First-principles data

At the HSE06-D3(BJ) level, the band of the antisymmetric N-H stretch of weakly hydrogen-bonded NH2 bonded to Hf and Si (one mode per cell) at the reacting site after the step N-H* + HfCl4 → N-HfCl3* + HCl on SiO2(101) (α-cristobalite, 4.9 NH2/nm²) (cell covering 1.6 square nanometres) (remark: such values missed their lab check in r2SCAN+rVV10; one of several forms of this termination; the product may have lower forms) shows a harmonic frequency of 3527 cm^-1.